Calculated properties

(100) CoRhAs surface [Pnma, no. 62], outermost layer Rh, subsurface Co
functional: r²SCAN
work function: 4.53 eV